DFT results

With r2SCAN, we obtain for H in the Σ5 (001) twist grain boundary of BCC Mo (most stable site, one solute atom per 0.99 nm²) a shortest H-Mo distance from the solute of 2.06 Å, a Bader charge of the H solute of -0.46 e and a Voronoi volume of the H solute of 9.8 Å³.